DFT results

Task: estimate the DFT-PBEsol result for polar orthorhombic (Pca21) Hf0.5Zr0.5O2 with Ce on 12.5% of the cation sites ((001) film at 0% biaxial strain, one quasi-random Hf14Zr14Ce4O64 cell) (remark: not checked against measurements).
Answer: a 5.277 Å, unit-cell parameter b 5.087 Å and c lattice parameter 5.116 Å